Calculated properties

With rev-vdW-DF2, we obtain for a sheet of orthorhombic TiCl₂ (space group Fmm2, no. 42) (number of layers: 1) an ionisation energy of 4.44 eV.